When Hf2Co2SnSb [P-4m2] is calculated with r²SCAN, quasi-harmonic to first order, the mean linear thermal expansion coefficient at 300 K from r2SCAN is 8.1 ×10⁻⁶ K⁻¹, the linear thermal expansivity α averaged from 300 K to 1000 K using the r2SCAN meta-GGA is 8.2 ×10⁻⁶ K⁻¹, the r2SCAN Grüneisen parameter γ at 300 K is 1.55 and the (∂P/∂T)_V at 300 K (r2SCAN) is 3.35 MPa/K.
We ran r²SCAN on Ag2CdSnO4 [C2/m] and found that its density is 7.08 g/cc, its energy relative to the most stable decomposition products is -6 meV atom⁻¹ and its cohesive energy per atom is 3.77 eV per atom.
We ran r²SCANh on stannous tungstate [P213] and found that its ε(0) is 13.9.
We ran PBEsol+U on γ-trititanium pentoxide [C2/c] (remark: without LO-TO splitting) and found that its maximum zone-center phonon frequency (no LO-TO splitting) is 739 1/cm.